First-principles data

alpha-AgO3V (0 0 1) surface (space group C2/c, no. 15), 10.6-Å-thick slab
functional: HISS
ionization energy: 8.4 eV

I3InSn (1 1 0) surface (space group C2/m, no. 12), 17.2-Å-thick slab
functional: SOGGA
ionization energy: 5.4 eV

Cs2I6Th, (111) slab, about 14 Å thick, orientation given in the ordered crystal's axes, with chlorine in place of the outermost iodine
functional: TASK
ionization energy: 5.9 eV

ordered PbSnS1.5Se0.5 (1 1 0) surface (space group P4mm, no. 99), 8.8-Å-thick slab
functional: DFT (LDA)
ionization energy: 4.6 eV

Sr2NF (space group Fd-3m), (001) surface, 10.6 Å film
functional: DFT-r2SCAN
ionization energy: 2.5 eV

AgBSe2, Ag_Se^0 defect (3-fold site) in a sheet, 32-site supercell
functional: HSE12
remark: doubtful
ionization energy: 4.9 eV

RhPoBr (space group C2/m), sheet, 3 layers
functional: BEEF-vdW
ionization energy: 5.2 eV

K2Po (space group Fm-3m), (111) surface, 9.6 Å film
functional: TASK
ionization energy: 3.4 eV

CF2Y2, (11-20) slab, about 7 Å thick, orientation given in the ordered crystal's axes, with scandium in place of the outermost yttrium
functional: N12
ionization energy: 3.7 eV

Cs2Hg2SnTe4 (0 1 0) surface (space group C2/m, no. 12), 9.4-Å-thick slab
functional: DFT-r2SCAN
ionization energy: 3.9 eV

In3P2As (space group C2), (100) surface, 12.6 Å film
functional: PBEsol+D3
ionization energy: 5.0 eV

Ba2AuP (space group R-3m), (11-20) surface, 9.3 Å film
functional: DFT-PBEsol
ionization energy: 3.2 eV

HfPtSe6Sn (space group Cm, no. 8), 2D sheet, 1 ML
functional: rVV10
ionization energy: 5.7 eV

O7Sc2Zr2 (0 1 0) surface (space group C2/m, no. 12), 13.3-Å-thick slab
functional: DFT-PBEsol
ionization energy: 6.8 eV

SeSi2 (space group Cmcm, no. 63), 2D sheet, 1 ML
functional: rVV10
ionization energy: 4.8 eV

BrCsF2Sn (0 1 0) surface (space group Cm, no. 8), 3.6-Å-thick slab
functional: DFT-HSE06
ionization energy: 6.1 eV

BaMg2O3 (space group Immm), (100) surface, 7.1 Å film
functional: DFT (LDA)
ionization energy: 4.8 eV

ordered Hf0.5Zr0.5SnS4, (100) slab, ~12 Å thick, outermost S replaced by Se
functional: DFT-PBEsol
ionization energy: 5.7 eV

Cl4HNa5 (1 0 0) surface (space group I4/mmm, no. 139), 7.8-Å-thick slab
functional: HISS
ionization energy: 6.3 eV

AgAlCd2Se4 (1 0 0) surface (space group I-42m, no. 121), 9.0-Å-thick slab
functional: DFT-r2SCAN
ionization energy: 6.1 eV

M-type O4TaTb (0 1 0) surface, 10.9-Å-thick slab
functional: DFT-PBEsol
ionization energy: 5.2 eV

SrCa2Te3 (space group Immm), (010) surface, 6.4 Å film
functional: DFT-r2SCAN
ionization energy: 5.0 eV

Br2HTl, (100) slab, ~7 Å thick, indexed on the ordered crystal's axes
functional: BEEF-vdW
ionization energy: 6.3 eV

BaCoF6 (11-20) surface (space group R-3m, no. 166), 3.6-Å-thick slab
functional: DFT-PBEsol
remark: doubtful
ionization energy: 7.1 eV

CaI6Th (space group C2/m, no. 12), 2D sheet, 1 ML
functional: r2SCAN+D3(BJ)
ionization energy: 6.7 eV

Mg2O3Sr (0 1 0) surface (space group Immm, no. 71), 4.1-Å-thick slab
functional: r2SCAN+D3(BJ)-ATM
ionization energy: 5.1 eV

O2Te (0 1 0) surface (space group Fdd2, no. 43), 13.2-Å-thick slab
functional: HSEsol+SOC
ionization energy: 6.8 eV

Ga2TeSe, sheet
functional: vdW-DF3-opt2
ionization energy: 5.7 eV

BiSTe (0 0 1) surface (space group C2/m, no. 12), 11.3-Å-thick slab
functional: DFT-PBEsol
ionization energy: 4.4 eV

CaMgP2Se6 (space group R3, no. 146), 2D sheet, number of layers: 4
functional: r2SCAN+D3(BJ)
ionization energy: 6.5 eV

Ba2YO3F (space group P4/nmm), (100) surface, 6.5 Å film
functional: DFT-r2SCAN
ionization energy: 3.6 eV

ordered PbS0.8Se0.2 (0 0 1) surface (space group I4/m, no. 87), 11.9-Å-thick slab
functional: DFT-PBEsol
ionization energy: 4.5 eV